1. Rb4Y3PuTe8 (#166): r2SCAN+rVV10 mh (∥ ab) 0.67 mₑ, hole effective mass along [001] 7.6 mₑ
2. BaIrF6 (R-3): r²SCAN mh (∥ ab) 26 mₑ, hole effective mass along [001] 18 mₑ
3. CsGdS2 (#194): r2SCAN+rVV10 mh (∥ ab) 1.0 mₑ, hole effective mass along [001] 9.7 mₑ
4. C6H16N2O6 (P21): r2SCAN+rVV10 hole effective mass at 3° from the c axis 3.4 mₑ
5. RbNaAu2Se2 (#38): r2SCAN+rVV10 a-axis hole effective mass 0.63 mₑ, mh* (∥ b) 0.88 mₑ, hole effective mass along [001] 2.3 mₑ
6. BaHfN2 (#122): r²SCAN mh (∥ ab) 0.72 mₑ, hole effective mass along [001] 1.6 mₑ
7. C18H14ClN3O3 (P-1): r2SCAN+rVV10 mh* (17° from a) 8.5 mₑ, hole effective mass at 17° from the normal to the ab plane 26 mₑ, effective mass of holes at 17° to the ac-plane normal 38 mₑ
8. MgSc2HfS6 (#146): r²SCAN mh (∥ ab) 1.1 mₑ, hole effective mass along [001] 0.48 mₑ